With HSE06 hybrid DFT, we obtain for Hf3Ti2N5 in I4/mmm a DOS near EF (about ±0.4 eV) of 0.330 states/eV per atom.
Calculations on Ti3Nb3Ge4 in C2 with r2SCAN meta-GGA yield a DOS near EF (about ±0.4 eV) of 0.405 states/eV per atom.
With DFT (PBEsol), we obtain for Y4AgSeS2 in P2/m a DOS near EF (about ±0.4 eV) of 0.521 states/eV per atom.
With DFT-LDA, we obtain for a N_C center in ScB2C in Pmma (1 out of 8) a DOS near EF (about ±0.4 eV) of 0.253 states/eV per atom.
Calculations on an In_Sn center in La3SnO3 in C2/m (1 out of 4) with HSE06 hybrid DFT (remark: doubtful: the average over energy may be far from the value at the Fermi level itself, and can even change the other way) yield a DOS near EF (about ±0.4 eV) of 0.118 states/eV per atom.
With r2SCAN meta-GGA, we obtain for Mg4In3Cd in P4/mmm a DOS near EF (about ±0.4 eV) of 0.355 states/eV per atom.
With HSE06 hybrid DFT, we obtain for a neutral Ge vacancy (4-fold site) in Ca2Cu4PtGe3 in P-4m2 (30-atom cell) a DOS near EF (about ±0.4 eV) of 0.319 states/eV per atom.
Calculations on Ni2ZnSn2Pb2 in Cm with r2SCAN+rVV10 yield a DOS near EF (about ±0.4 eV) of 0.403 states/eV per atom and an energy relative to the composition-weighted average of Ni2ZnSn4 and Ni2ZnPb4 in their R-3m forms of 22.71 meV atom⁻¹.
Calculations on Ni3Sn7 in Im-3m with DFT (PBEsol) (remark: doubtful) yield a DOS near EF (about ±0.4 eV) of 0.508 states/eV per atom.
Calculations on TiMoSe4 in Cm with r2SCAN+D3(BJ) yield a DOS near EF (about ±0.4 eV) of 0.559 states/eV per atom.
With HSE06 hybrid DFT, we obtain for a neutral V_Pt center (site 3 of 3) in Pt5Sn in C2/m (36-atom supercell) a DOS near EF (about ±0.4 eV) of 0.551 states/eV per atom.
Calculations on Sc3GeS2 in P-3m1 with SOGGA yield a DOS near EF (about ±0.4 eV) of 0.446 states/eV per atom.
Calculations on B substituting for P in MgNiP in P63/mmc (1 in 8) with r2SCAN meta-GGA yield a DOS near EF (about ±0.4 eV) of 0.430 states/eV per atom.
With r2SCAN+SOC, we obtain for Mg3La2Zn3 in R3m a DOS near EF (about ±0.4 eV) of 0.409 states/eV per atom.
With HSEsol, we obtain for a neutral V_Au center in Pd2AuAgSn4 in P-3m1 (32-atom supercell) a DOS near EF (about ±0.4 eV) of 0.359 states/eV per atom.
With DFT (PBEsol), we obtain for a neutral V_O center (site 2 of 3) in Sr2CaNbO6 in P21/c (40-atom supercell) a DOS near EF (about ±0.4 eV) of 0.773 states/eV per atom.
With DFT (PBEsol), we obtain for a neutral V_Ge center (site 1 of 8) in Sn3SiGe4 in Cm (48-atom supercell) (remark: doubtful: a label or description may not fit the structure that was computed) a DOS near EF (about ±0.4 eV) of 0.199 states/eV per atom.
Calculations on an Ag_Ni center (site 1 of 2) in CoNi3Al4 in Pmmm (16.7% Ag doping) with DFT (PBEsol) yield a DOS near EF (about ±0.4 eV) of 0.465 states/eV per atom, a spin polarization near EF of -0.12 %, a total spin moment per cell of 0.392 μ_B and a maximum site-projected spin moment of 0.227 μ_B.
Calculations on an I_Se center in copper selenophosphate in P-43m (1 out of 16) with HSE12s yield a DOS near EF (about ±0.4 eV) of 0.225 states/eV per atom.
With r2SCAN meta-GGA, we obtain for an Al_Nb center in NbAu2 in P6/mmm (1 out of 9) a DOS near EF (about ±0.4 eV) of 0.430 states/eV per atom.
Calculations on a neutral V_Mg center (next to 8 Mg and 4 Sc) in Mg5Sc4 in I4/mmm (27-atom supercell) with DFT (PBEsol) (remark: doubtful: the average over energy may be far from the value at the Fermi level itself, and can even change the other way) yield a DOS near EF (about ±0.4 eV) of 1.004 states/eV per atom.
With HSE06 hybrid DFT, we obtain for Mg5ZnGa2 in P63/mmc a DOS near EF (about ±0.4 eV) of 0.238 states/eV per atom.
Calculations on NbW3Se6Te2 in P3m1 with DFT-LDA yield a DOS near EF (about ±0.4 eV) of 0.270 states/eV per atom.
Calculations on Ca3ZnAl3Ge2 in P-62m with HSE12s+SOC yield a DOS near EF (about ±0.4 eV) of 0.267 states/eV per atom.
Calculations on Pd2CuSn in P4/mmm with DFT (PBEsol) yield a DOS near EF (about ±0.4 eV) of 0.401 states/eV per atom.
With HSE06 hybrid DFT, we obtain for LuPdAl in P31m a DOS near EF (about ±0.4 eV) of 0.512 states/eV per atom.
With DFT (PBEsol), we obtain for V8Au2AlSiB4 in Imm2 a DOS near EF (about ±0.4 eV) of 0.529 states/eV per atom and an energy relative to the composition-weighted average of V4AuAlB2 and V4AuSiB2 in their P-6m2 forms of -3.162 meV atom⁻¹.
With v2-sregTM, we obtain for a neutral Al-on-La antisite in La6Al2O in Fm-3m (36-atom cell) a DOS near EF (about ±0.4 eV) of 1.033 states/eV per atom.
Calculations on Pd2P in Fm-3m with r2SCAN meta-GGA yield a DOS near EF (about ±0.4 eV) of 0.646 states/eV per atom.
Calculations on a Ga_Pt center (site 3 of 3) in Mn2Co3Pt4Ni3 in P2/m (1 out of 16) with DFT (PBEsol) yield a DOS near EF (about ±0.4 eV) of 1.325 states/eV per atom, a spin polarization near EF of -10.31 %, a total spin moment per cell of 54.35 μ_B and a maximum site-projected spin moment of 3.137 μ_B.
With r2SCAN+SOC, we obtain for a Pt_Au center (next to 5 Au, 4 Ca and 1 Sc) in CaScAu4 in P4/mmm (1 out of 16) a DOS near EF (about ±0.4 eV) of 0.440 states/eV per atom.
With DFT-LDA, we obtain for an In_Au center in Zr2AuAg in I4/mmm (1 out of 8) a DOS near EF (about ±0.4 eV) of 0.964 states/eV per atom.